First-principles data

[DFT-PBEsol] Nb2TiC3 (C2/m), neutral Nb vacancy (site 3 of 3), 36-atom cell, from the pure elements: formation energy E_f = 6.0 eV
[AM05] HfZrS2Te2, neutral vacancy on the hafnium sublattice in a sheet, 36-atom supercell, elemental reference states (remark: doubtful: it includes the strain energy of another functional's geometry): formation energy E_f = 6.0 eV
[BEEF-vdW] MoVPt2Se8 (P2), neutral Pt vacancy (site 1 of 2), 24-atom cell, from the pure elements (remark: doubtful: it includes the strain energy of another functional's geometry): formation energy E_f = 1.6 eV
[DFT-HSE06] Ge5Si7 (P2), neutral Ge interstitial, 48-atom cell, Ge-rich (remark: doubtful: it includes the strain energy of another functional's geometry): formation energy E_f = 4.7 eV
[DFT-PBEsol] YRh2Sn (P63/mmc), neutral vacancy on the yttrium sublattice, 32-atom supercell, elemental reference states: formation energy E_f = 4.7 eV
[revTPSS] PtTe2 (Pa-3), neutral interstitial tellurium, 24-atom supercell, Pt-rich conditions (remark: doubtful: it includes the strain energy of another functional's geometry): formation energy E_f = 3.5 eV
[DFT-r2SCAN] LaPt4Ni (P-31m), neutral vacancy on the lanthanum sublattice (next to 6 Ni and 12 Pt), 36-atom supercell, elemental reference states: formation energy E_f = 6.0 eV
[DFT-PBEsol] LiAg3Br4 (I-42m), neutral vacancy on the lithium sublattice, 32-atom supercell, elemental reference states: formation energy E_f = 3.2 eV